Ta diffusion in bulk hcp Ru; RPBE (remark: the same calculation in r2SCAN missed its lab check); activation energy including any defect formation 4.74 eV